According to PBEsol+DMFT, the NiPTa (100) surface (Pnma) (6.0 Å film) has a maximum long-time d-shell magnetic moment in the paramagnetic phase of 0.074 Bohr magnetons, a maximum short-time (τ = 0) d-shell moment of 1.008 Bohr magnetons and an effective mass enhancement of 1.105.
At the HSE06 hybrid DFT level, the (100) surface of In5AsSb4 (Imm2) (9.1 Å film) shows a calculated bandgap energy of 1.3 eV.
According to DFT-LDA, the Hf$_{3}$Si (100) surface (I4/mmm) (4.1 Å film) has a work function Φ of 3.4 eV.
At the r2SCAN+D3(BJ) level, AgGe$_{2}$Sr$_{2}$ (C2/m) shows a calculated bandgap energy of 0.0 eV.